crystal  symmetry  case  functional  remark  ideal shear strength (ISS) taken as the first peak in true stress [GPa]  engineering shear strain γ_m corresponding to the stress maximum [%]  ideal shear strength change (τ_alloy − τ_host)/τ_host [%]
Al1 N1  P6_3mc, #186  ordered substitutional alloy with As occupying 1/8 of the N sites, wurtzite, charge-neutral Al8N7As supercell, space group P3m1, (10-10)[-12-10] shear, other stress components relaxed  RPBE  not checked against measurements; earlier instabilities weren't tested  11.6  24.5  -35.7